Computed values

r2SCAN + Boltzmann transport with a constant mean free path run on Mg2BaGe2 in I4/mmm, r2SCAN structure (remark: not checked against measurements) finished: relative resistivity change in a transverse magnetic field (orbital effect, averaged over three axes, B times mean free path of 100 T nm) = 3.2 %, relative resistivity change in a transverse magnetic field (orbital effect, averaged over three axes, B times mean free path of 1000 T nm) = 110 %, longitudinal orbital MR ratio [ρ(B) − ρ(0)]/ρ(0) at Bℓ = 100 T nm, three-axis mean = 0.88 %, longitudinal orbital MR ratio [ρ(B) − ρ(0)]/ρ(0) at Bℓ = 1000 T nm, three-axis mean = 7.7 %
HSE06 on r2SCAN geometries run on am-InGaZnO4, O atom (bonded to 1 In, 1 Ga and 1 Zn at 1.86 to 2.09 Å), defect-free, quenched sample 1 (remark: such values missed their lab check; a learned potential made the glass) finished: ¹⁷O quadrupolar coupling constant C_Q = 4.72 MHz
one-shot HSE06 on r2SCAN+rVV10 orbitals and geometries run on free-standing (211) slab of antipolar orthorhombic (Pbca) ZrO2 with 3 cation layers, indexed on a 10.1 × 5.3 × 5.1 Å cell, bare (remark: this method missed its lab check; the k-mesh can miss a band edge) finished: ionisation energy from the bulk band edge (mean of both faces) = 8.16 eV
PBEsol on rescaled r2SCAN geometries run on Mo in Im-3m, Ti–Ti solute pair (both atoms on Mo lattice sites), 108-site supercell (remark: the same calculation in r2SCAN missed its lab check on indium's pairs in Cu and Ag) finished: maximum binding energy among the configurations examined (attraction positive) = -0.021 eV
transition-state theory on ωB97M-V//r2SCAN+rVV10 run on methylated amorphous SiO2 (a model of SiOCH), with 2.8 Si-CH3 and 1.4 OH per nm², (1,3-cyclohexadiene)(p-cymene)ruthenium adsorbed on a full inhibitor layer of (dimethylamino)trimethylsilane (bound by SiMe3(NMe2) + H* → SiC3H9* + C2H7N; 0.7 per nm²), 1.45 nm² cell (remark: not checked against measurements; one patch of a glass that a learned potential made; the slab may have a lower form; with estimated vibrations) finished: activation energy for molecular desorption from the Arrhenius equation at 250 °C = 0.83 eV, log10[k_des,mol (s⁻¹)] at 150 °C = 9.0, log10[k_des,mol (s⁻¹)] at 250 °C = 10.9, log10[k_des,mol (s⁻¹)] at 350 °C = 12.2
r2SCAN+rVV10 run on cluster of 5 Ag atoms on a MoS2 monolayer, unreacted with the surface (remark: this method missed its lab check; the program warned about an electronic state; the flat form isn't level) finished: energy of the heaped or upright form less the flat-lying form = -0.03 eV
PBEsol ΔSCF on r2SCAN geometries run on TiN(001)/a-Al2O3/TiN(001) MIM structure, Al atom (bonded to 3 O at 1.75 to 1.82 Å and 1 N at 1.89 Å; 2.1 Å into the amorphous Al2O3 from the electrode's outer plane) in a stack (remark: atoms' shifts narrowly missed their lab check; one small model of the interface; the stack has a lower, rebuilt form; the shift's zero is unsure by a few tenths of an eV; the frozen core made Al's shifts 12% off in test molecules) finished: Al 2p binding energy shift relative to the average in amorphous Al2O3 at 3 to 5.5 Å from the metal = -0.90 eV, Al 2p binding energy shift due to initial-state effects, relative to the mean over Al atoms in the amorphous Al2O3 lying 3 to 5.5 Å from the metal = -0.45 eV, Al 2p final-state shift vs. the mean BE in a-Al2O3 at 3–5.5 Å from the metal = -0.45 eV
LAK on r2SCAN geometries run on amorphous In-Ga-Zn oxide (In:Ga:Zn = 2:3:1), H atom (of a hydroxyl; nearest O at 0.979 and 1.96 Å; its O has Ga at 1.91 Å (which has 5 O), In at 2.16 Å (6 O)) at interstitial H (charge +1; as a hydroxyl; nearest metals Ga at 2.4 Å, Ga at 2.7 Å, In at 2.7 Å, Zn at 2.8 Å and Ga at 2.9 Å) (remark: such values missed their lab check, which had only other elements; a learned potential made the glass) finished: electric quadrupole coupling constant C_Q of the ²H nucleus = 0.251 MHz, EFG tensor asymmetry = 0.09
RPA+rSE@PBEsol//r2SCAN+rVV10 run on Hf(NMe2)4 adsorbed on β-Si3N4(0001) with 6.0 NH2 and 6.0 NH per nm², coverage 0.67 per nm², intact (remark: not checked against measurements) finished: binding energy to the surface (negative if bound) = -0.83 eV
HSE06 ΔSCF on r2SCAN+rVV10 geometries run on amorphous HfO2 with a surface OH density of 6.7 nm⁻², surface Hf atom (bonded to 6 O, and to O of the adsorbate; 3.2 Å below the adsorbate-free surface's top heavy atom) beside intact adsorbed acetic acid, coverage 0.84 per nm² (remark: its lab check passed, but had no case like this; one small patch, and a learned potential made the glass; less sure for a transition metal in a compound) finished: Hf 4f7/2 core-level shift with respect to the substrate line = 0.41 eV
r2SCAN ΔSCF run on amorphous indium gallium zinc oxide with an atomic ratio of In:Ga:Zn = 5:1:6, O atom (of a hydroxyl; neighbours In at 2.14 Å (which has 5 O), In at 2.20 Å (6 O), Zn at 2.47 Å (5 O); H at 0.994 Å; 0.99 Å from the defect) at interstitial H (charge +1; as a hydroxyl; nearest metals In at 2.5 Å, In at 2.7 Å, In at 2.7 Å, Zn at 2.8 Å and Zn at 3.0 Å) (remark: a learned potential made the glass; without the cell's charged background, about 0.2 eV higher per unit of positive charge) finished: O 1s core-level binding energy shift relative to the O average in the defect-free film = 1.17 eV
RPBE on rescaled rev-vdW-DF2 geometries run on Cu in place of one Nb atom in the top plane of the Nb(110) surface (remark: the same calculation in rev-vdW-DF2 missed its lab check on pure metals) finished: Cu_Nb defect formation energy with chemical potentials from solid Cu and solid Nb = -0.05 eV, E_segr from a like site at 4.6 Å depth to this site (negative if exothermic) = -0.42 eV